Computed values

formula, system, theory, remark, "core-level Mg 2p3/2 binding energy (from the vacuum level of the adsorbate-free surface, calibrated to one measured line) [eV]"
pristine MgO(100), "surface Mg atom (bonded to 5 O, and to O of the adsorbate; 0.1 Å above the adsorbate-free surface's top heavy atom) beside intact adsorbed EtOH, coverage = 0.71/nm2", r2SCAN ΔSCF on r2SCAN+rVV10 geometries, "its calibration, in a metal, may not carry over", 53.69
(101)-oriented α-cristobalite SiO2 with a single-silanol surface concentration of 4.9 × 10¹⁴ cm⁻², "Mg atom (in H2MgN; bonded to N, and to 2 O of the surface) of the adsorbed product of the step O-Mg(C5H5)* + NH3 → O-Mg(NH2)* + CpH (earlier: MgCp2 binds at O-H and loses Cp as CpH), coverage = 0.61/nm2", r2SCAN ΔSCF on r2SCAN+rVV10 geometries, "its lab check passed, but had no case like this; its calibration, in a metal, may not carry over; the product may have lower forms", 56.35
"Si(100)(2×1) with 0.5 ML OH and 0.5 ML H paired on each dimer, with OH confined to one side of the row", "Mg atom (bonded to 10 C, and to O of the surface) of intact adsorbed MgCp2, coverage = 0.85/nm2", PBEsol ΔSCF on r2SCAN+rVV10 geometries, "its lab check passed, but had no case like this; its calibration, in a metal, may not carry over", 55.16